Computed values

## Mn3Cr2Fe3Co3Si5 (R3m, rhombohedral)
OFR2 results
remark: doubtful: it includes the strain energy of another functional's geometry
formation energy: -0.36 eV per atom

## ZrAgAl (100) (I4mm, tetragonal), 10.6 Å film
LDA results
remark: doubtful: it includes the strain energy of another functional's geometry
surface energy: 1.98 J/m²

## Mg3BN3 (magnesium boronitride) (P6_3/m, hexagonal), (0001) facet, 11.2 Å film
PBEsol+D3(BJ) results
ionization energy: 4.85 eV

## Mn2Co3Si (Cmmm), (010) surface, 17.9 Å film
PBEsol results
density of states within about 0.2 eV of the Fermi level: 0.622 states/eV per atom
spin polarisation near the Fermi level: 60.18 %
largest spin moment on one atom: 3.443 μB

## Y2CuGa (Fm-3m), (110) surface, 7.4 Å film
optB88-vdW results
density of states within about 0.2 eV of the Fermi level: 0.768 states/eV per atom

## MgPt2Ni (P4/mmm, tetragonal), neutral Ni-on-Pt antisite, 32-atom cell
PBEsol results
density of states within about 0.4 eV of the Fermi level: 0.967 states/eV per atom
spin polarisation near the Fermi level: -16.63 %
net spin moment of the cell: 6.445 μB
largest spin moment on one atom: 0.521 μB

## Sc2CF2, neutral vacancy on the C sublattice in a sheet, 35-atom cell, from the pure elements
SevenNet-l3i5 (machine-learned potential) results
formation energy: 2.41 eV

## Ni3Ge, (100)-cut slab, about 9 Å thick, with Pd for the outermost Ni
PBEsol results
work function: 4.97 eV